DFT results

r²SCAN+rVV10 predicts that a (110) slab of HfN3Ti2 (I4/mmm) (thickness t = 8.7 Å) has an average DOS within approximately ±0.2 eV of the Fermi level of 0.464 states/eV per atom.